Calculated properties

| formula | space group | method | mean phonon frequency (Ag) [cm-1] | mean phonon frequency (Co) [cm-1] | mean phonon frequency (Pd) [cm-1] | mean phonon frequency (O) [cm-1] |
|---|---|---|---|---|---|---|
| AgCoO4Pd | Imma, #74 | r2SCAN+U | 111 | 338 | 254 | 494 |